formula; space group; method; remark; result
Fe4O21Se6; P-1; r2SCAN+U; -; "mass per unit volume 3.35 g/cm3; decomposition energy (negative if stable) 33 meV per atom"
GeK2MgTe4; I-42m; r2SCAN+rVV10; -; B0 22 GPa
Cd8CuGdHg22S32; P-42m; r2SCAN+rVV10; the magnetic order is undecided; total magnetic moment per atom 0.11 Bohr magnetons per atom
Cr7Mg5O16; C222_1; r2SCAN+U; -; B0 183 GPa